crystal  system  method  remark  lg(r_net / s⁻¹) per site, competing pathways excluded, T = 250 °C  lg(r_net / s⁻¹) per site, competing pathways excluded, T = 400 °C  lg(r_net / s⁻¹) per site, competing pathways excluded, T = 550 °C
unpassivated (111)-oriented CoSi2 with a terminal Si-Co-Si trilayer  reaction MoO2Cl2 → MoO2Cl* + Cl* at a full inhibitor layer of (dimethylamino)trimethylsilane (bound by SiMe3(NMe2) → SiC5H14N* + H*; 2.7 per nm²), 1.10 nm² slab cell, gas phase at 10 Pa  transition-state theory on rev-vdW-DF2//r²SCAN+rVV10  not checked against measurements; from a constrained structure, not a true saddle; the inhibitors move aside, over an unknown barrier; the product can fall back, so it assumes a further step that takes 1 s; the top may be a constrained point on the way into the layer; with estimated vibrations  -4.6  -6.2  -7.7